DFT results

Crystal & Symmetry & Functional & v$_t$ (polycrystal) [km/s] & Debye temperature from elastic wave velocities [K] \\
\hline
orthorhombic V$_6$CuAg$_3$ & Amm2 & PET-OMat-S (machine-learned potential) & 2.206 & 302.4 \\
HfZrV2C3N & P2/m & PET-OMAD-S (machine-learned potential) & 4.565 & 690.3 \\
orthorhombic Sr$_2$MgSb$_2$ & Cmc2$_1$ & PBEsol & 2.101 & 216.5 \\
triclinic Pb$_2$Sn$_4$Zn$_2$SeS$_7$ & P1 & PET-OMat-S (machine-learned potential) & 1.633 & 180.8 \\